Task: estimate the r2SCAN meta-GGA result for ThCr2Si2-type LaCo2Si2 (I4/mmm).
Answer: spin polarization of the current (negative for minority spin) 0.00 %, lowest plasma frequency ωp along any direction 3.21 eV, largest principal plasma frequency 4.02 eV, electron mean free path–resistivity product λρ_0 15.8 10⁻¹⁶ Ω m², minimum ρλ over the transport axes 12.4 10⁻¹⁶ Ω m² and ρ × λ (worst-case axis) 18.2 10⁻¹⁶ Ω m²

Task: estimate the r2SCAN meta-GGA result for monoclinic Co4Al13 (C2/m).
Answer: spin polarization of the current (negative for minority spin) 0.00 %, lowest plasma frequency ωp along any direction 1.91 eV, largest principal plasma frequency 2.62 eV, electron mean free path–resistivity product λρ_0 31.0 10⁻¹⁶ Ω m², minimum ρλ over the transport axes 25.6 10⁻¹⁶ Ω m² and ρ × λ (worst-case axis) 39.3 10⁻¹⁶ Ω m²